Computed values

Compound; Symmetry; System; lab value; Functional; Remark; Result
trigonal SrSi2 (strontium disilicide); P-3m1; (11-20) slab; -; PBE; -; surface energy 0.60 J/m²
trigonal CuSbI; P-3m1; -; -; r²SCAN+D4; -; calculated band gap 1.21 eV
rhombohedral strontium europium rhodium oxide Sr3EuRhO6; R-3c; -; -; r²SCAN; -; volume 14.4 Å³ per atom
orthorhombic barium copper oxide Ba2CuO3; Immm; -; -; r²SCAN; -; formation energy -2.19 eV per atom
monoclinic silver bismuth oxide AgBiO2; P21/m; -; -; r²SCAN+rVV10; -; formation energy -0.88 eV per atom
trigonal mercury tin chloride HgSnCl6; P312; -; -; TASK; -; calculated band gap 1.79 eV
ZnTe with 1% CdTe, doped with 10^17.5 cm⁻³ As and 10^17.4 cm⁻³ O, grown at 700 °C with anion share 0; -; -; -; r²SCAN; an upper limit; log10 of the compensating charge per cm³ 12
orthorhombic Li3MgAlTe2Se2; Pnma; -; -; r²SCAN+rVV10; -; magnetic moment 0.00 μB per atom
monoclinic HfTe3 (hafnium tritelluride); P21/m; -; -; rev-vdW-DF2; -; magnetic moment 0.00 μB per atom
hexagonal intermetallic LaRu2; P63/mmc; -; -; PBE; -; magnetic moment 0.00 μB per atom
rock-salt thorium mononitride; -; -; density = 11.9 g/cm³, cohesive energy = 7.39 eV per atom (heats of formation); r²SCAN+rVV10; -; "density 11.93 g/cm³; cohesive energy 7.42 eV/atom; states at Fermi level 0.50 per eV per atom"
germanium ejected from its lattice site in SiC under an applied strain of −2.5%; -; -; -; PBEsol Born-Oppenheimer dynamics; -; displacement threshold 23.7 eV